First-principles data

We ran scalar-relativistic ωB97M-V on the Si–Ta pair (neutral atoms, isolated) (state: lowest found, energy reference: free atoms) (remark: not checked against measurements) and found that its interaction energy at a separation of 0.25 Å is 9582.9 eV, its interaction energy at a separation of 0.3 Å is 6079.9 eV, its interaction energy at a separation of 0.35 Å is 4061.4 eV, its interaction energy at a separation of 0.4 Å is 2824.2 eV, its interaction energy at a separation of 0.45 Å is 2012.6 eV and its interaction energy at a separation of 0.5 Å is 1454.1 eV.

We ran scalar-relativistic Hartree-Fock on the Rh–Os pair (neutral atoms, isolated) (state: lowest found, energy reference: free atoms) (remark: not checked against measurements) and found that its interaction energy at a separation of 0.9 Å is 403.1 eV and its interaction energy at a separation of 1 Å is 242.2 eV.

We ran scalar-relativistic ωB97M-V on the Si–Bi pair (neutral atoms, isolated) (state: lowest found, energy reference: free atoms) (remark: not checked against measurements) and found that its interaction energy at a separation of 0.6 Å is 981.5 eV, its interaction energy at a separation of 0.7 Å is 595.1 eV, its interaction energy at a separation of 0.8 Å is 365.8 eV and its interaction energy at a separation of 0.9 Å is 227.7 eV.

When the Kr–Cs pair (neutral atoms, isolated) (state: lowest found, energy reference: free atoms) is calculated with scalar-relativistic PBE0 (remark: not checked against measurements), the interaction energy at a separation of 3.5 Å is 0.105 eV and the interaction energy at a separation of 3.75 Å is 0.053 eV.

When an isolated pair of neutral Na and Cl atoms (lowest electronic state found, relative to the separate atoms) is calculated with scalar-relativistic Hartree-Fock (remark: not checked against measurements), the interaction energy at a separation of 0.125 Å is 9588.8 eV, the interaction energy at a separation of 0.15 Å is 7059.2 eV, the interaction energy at a separation of 0.2 Å is 4139.4 eV, the interaction energy at a separation of 0.25 Å is 2601.6 eV, the interaction energy at a separation of 0.3 Å is 1737.7 eV and the interaction energy at a separation of 0.35 Å is 1226.4 eV.

When an isolated pair of neutral Li and Cr atoms (lowest electronic state found, relative to the separate atoms) is calculated with scalar-relativistic LDA (remark: not checked against measurements), the interaction energy at a separation of 0.07 Å is 9104.9 eV, the interaction energy at a separation of 0.1 Å is 5378.6 eV, the interaction energy at a separation of 0.125 Å is 3788.0 eV, the interaction energy at a separation of 0.15 Å is 2805.3 eV, the interaction energy at a separation of 0.2 Å is 1675.2 eV and the interaction energy at a separation of 0.25 Å is 1060.8 eV.

We ran scalar-relativistic ωB97M-V on the W–Hg pair (neutral atoms, isolated) (state: lowest found, energy reference: free atoms) (remark: not checked against measurements; lacks spin-orbit coupling, which matters here) and found that its interaction energy at a separation of 1.2 Å is 133.2 eV, its interaction energy at a separation of 1.3 Å is 87.33 eV, its interaction energy at a separation of 1.4 Å is 58.18 eV, its interaction energy at a separation of 1.5 Å is 39.03 eV, its interaction energy at a separation of 1.6 Å is 26.20 eV and its interaction energy at a separation of 1.8 Å is 11.75 eV.

When an isolated pair of neutral H and S atoms (lowest electronic state found, relative to the separate atoms) is calculated with scalar-relativistic LDA (remark: not checked against measurements), the interaction energy at a separation of 0.25 Å is 268.9 eV, the interaction energy at a separation of 0.3 Å is 190.6 eV, the interaction energy at a separation of 0.35 Å is 140.4 eV, the interaction energy at a separation of 0.4 Å is 105.4 eV, the interaction energy at a separation of 0.45 Å is 79.48 eV and the interaction energy at a separation of 0.5 Å is 59.80 eV.

We ran scalar-relativistic LDA on the Ru–In pair (neutral atoms, isolated) (state: lowest found, energy reference: free atoms) (remark: not checked against measurements) and found that its interaction energy at a separation of 0.35 Å is 8438.7 eV, its interaction energy at a separation of 0.4 Å is 5786.3 eV, its interaction energy at a separation of 0.45 Å is 4146.6 eV, its interaction energy at a separation of 0.5 Å is 3073.1 eV, its interaction energy at a separation of 0.6 Å is 1754.5 eV and its interaction energy at a separation of 0.7 Å is 1005.3 eV.

We ran scalar-relativistic PBE0 on the F–Bi pair (neutral atoms, isolated) (state: lowest found, energy reference: free atoms) (remark: not checked against measurements) and found that its interaction energy at a separation of 0.6 Å is 656.6 eV, its interaction energy at a separation of 0.7 Å is 384.5 eV and its interaction energy at a separation of 0.8 Å is 235.2 eV.

When the B–Zr pair (neutral atoms, isolated) (state: lowest found, energy reference: free atoms) is calculated with scalar-relativistic Hartree-Fock (remark: not checked against measurements), the interaction energy at a separation of 0.9 Å is 61.95 eV, the interaction energy at a separation of 1 Å is 37.83 eV, the interaction energy at a separation of 1.1 Å is 23.46 eV, the interaction energy at a separation of 1.2 Å is 14.68 eV, the interaction energy at a separation of 1.3 Å is 9.056 eV and the interaction energy at a separation of 1.4 Å is 5.547 eV.

We ran scalar-relativistic r2SCAN on the K–Br pair (neutral atoms, isolated) (state: lowest found, energy reference: free atoms) (remark: not checked against measurements) and found that its interaction energy at a separation of 0.2 Å is 12078.9 eV, its interaction energy at a separation of 0.25 Å is 7374.5 eV, its interaction energy at a separation of 0.3 Å is 4801.1 eV, its interaction energy at a separation of 0.35 Å is 3311.6 eV, its interaction energy at a separation of 0.4 Å is 2387.7 eV and its interaction energy at a separation of 0.45 Å is 1726.5 eV.

We ran scalar-relativistic ωB97M-V on the N–Tl pair (neutral atoms, isolated) (state: lowest found, energy reference: free atoms) (remark: not checked against measurements; lacks spin-orbit coupling, which matters here) and found that its interaction energy at a separation of 0.8 Å is 171.8 eV, its interaction energy at a separation of 0.9 Å is 104.8 eV, its interaction energy at a separation of 1 Å is 64.54 eV, its interaction energy at a separation of 1.1 Å is 39.62 eV, its interaction energy at a separation of 1.2 Å is 23.98 eV and its interaction energy at a separation of 1.3 Å is 14.19 eV.

When the N–O pair (neutral atoms, isolated) (state: lowest found, energy reference: free atoms) is calculated with scalar-relativistic ωB97M-V (remark: not checked against measurements), the interaction energy at a separation of 0.05 Å is 11574.9 eV, the interaction energy at a separation of 0.07 Å is 7408.8 eV, the interaction energy at a separation of 0.1 Å is 4439.0 eV, the interaction energy at a separation of 0.125 Å is 3123.2 eV, the interaction energy at a separation of 0.15 Å is 2290.6 eV and the interaction energy at a separation of 0.2 Å is 1345.8 eV.

We ran scalar-relativistic r2SCAN on an isolated pair of neutral Li and Ta atoms (lowest electronic state found, relative to the separate atoms) (remark: not checked against measurements) and found that its interaction energy at a separation of 0.125 Å is 9209.7 eV, its interaction energy at a separation of 0.15 Å is 6576.1 eV, its interaction energy at a separation of 0.2 Å is 3636.5 eV, its interaction energy at a separation of 0.25 Å is 2200.0 eV, its interaction energy at a separation of 0.3 Å is 1431.4 eV and its interaction energy at a separation of 0.35 Å is 978.0 eV.

When the He–Ar pair (neutral atoms, isolated) (state: lowest found, energy reference: free atoms) is calculated with scalar-relativistic CCSD(T) (remark: the same calculation in r2SCAN missed its lab check on noble gases' repulsion below 80 eV), the interaction energy at a separation of 0.05 Å is 7409.5 eV, the interaction energy at a separation of 0.07 Å is 4743.0 eV, the interaction energy at a separation of 0.1 Å is 2836.1 eV, the interaction energy at a separation of 0.125 Å is 2006.2 eV, the interaction energy at a separation of 0.15 Å is 1492.7 eV and the interaction energy at a separation of 0.2 Å is 921.2 eV.

We ran scalar-relativistic LDA on the Sr–Pb pair (neutral atoms, isolated) (state: lowest found, energy reference: free atoms) (remark: not checked against measurements) and found that its interaction energy at a separation of 0.35 Å is 10531.3 eV, its interaction energy at a separation of 0.4 Å is 7264.8 eV, its interaction energy at a separation of 0.45 Å is 5098.5 eV, its interaction energy at a separation of 0.5 Å is 3642.1 eV, its interaction energy at a separation of 0.6 Å is 1997.8 eV and its interaction energy at a separation of 0.7 Å is 1177.4 eV.

When an isolated pair of neutral Mo and Ba atoms (lowest electronic state found, relative to the separate atoms) is calculated with scalar-relativistic CCSD(T) (remark: not checked against measurements; less sure, as one determinant describes the pair poorly), the interaction energy at a separation of 2 Å is 2.692 eV, the interaction energy at a separation of 2.2 Å is 0.993 eV and the interaction energy at a separation of 2.4 Å is 0.368 eV.

We ran scalar-relativistic LDA on the Rh–Cs pair (neutral atoms, isolated) (state: lowest found, energy reference: free atoms) (remark: not checked against measurements) and found that its interaction energy at a separation of 1.4 Å is 39.00 eV, its interaction energy at a separation of 1.5 Å is 22.99 eV, its interaction energy at a separation of 1.6 Å is 12.68 eV, its interaction energy at a separation of 1.8 Å is 1.905 eV, its interaction energy at a separation of 2 Å is -2.113 eV and its interaction energy at a separation of 2.2 Å is -3.193 eV.

We ran scalar-relativistic CCSD(T) on the He–Os pair (neutral atoms, isolated) (state: lowest found, energy reference: free atoms) (remark: not checked against measurements; lacks spin-orbit coupling, which matters here) and found that its interaction energy at a separation of 0.6 Å is 140.8 eV, its interaction energy at a separation of 0.7 Å is 81.70 eV, its interaction energy at a separation of 0.8 Å is 48.74 eV, its interaction energy at a separation of 0.9 Å is 29.39 eV, its interaction energy at a separation of 1 Å is 17.71 eV and its interaction energy at a separation of 1.1 Å is 10.65 eV.

We ran scalar-relativistic PBE0 on the Ar–Pd pair (neutral atoms, isolated) (state: lowest found, energy reference: free atoms) (remark: not checked against measurements) and found that its interaction energy at a separation of 0.25 Å is 8756.0 eV, its interaction energy at a separation of 0.3 Å is 5833.0 eV, its interaction energy at a separation of 0.35 Å is 4011.2 eV, its interaction energy at a separation of 0.4 Å is 2792.5 eV, its interaction energy at a separation of 0.45 Å is 2008.0 eV and its interaction energy at a separation of 0.5 Å is 1483.1 eV.

When an isolated pair of neutral N and Ir atoms (lowest electronic state found, relative to the separate atoms) is calculated with scalar-relativistic LDA (remark: not checked against measurements), the interaction energy at a separation of 0.5 Å is 806.9 eV, the interaction energy at a separation of 0.6 Å is 441.1 eV and the interaction energy at a separation of 0.7 Å is 241.3 eV.

When an isolated pair of neutral Ag and Cs atoms (lowest electronic state found, relative to the separate atoms) is calculated with scalar-relativistic PBE0 (remark: not checked against measurements), the interaction energy at a separation of 0.8 Å is 719.8 eV, the interaction energy at a separation of 0.9 Å is 457.3 eV, the interaction energy at a separation of 1 Å is 288.0 eV, the interaction energy at a separation of 1.1 Å is 182.4 eV, the interaction energy at a separation of 1.2 Å is 117.1 eV and the interaction energy at a separation of 1.3 Å is 76.34 eV.

When an isolated pair of neutral Se and Zr atoms (lowest electronic state found, relative to the separate atoms) is calculated with scalar-relativistic MP2 (remark: not checked against measurements), the interaction energy at a separation of 0.4 Å is 4022.7 eV, the interaction energy at a separation of 0.45 Å is 2900.3 eV, the interaction energy at a separation of 0.5 Å is 2150.4 eV, the interaction energy at a separation of 0.6 Å is 1140.2 eV, the interaction energy at a separation of 0.7 Å is 650.7 eV and the interaction energy at a separation of 0.8 Å is 399.3 eV.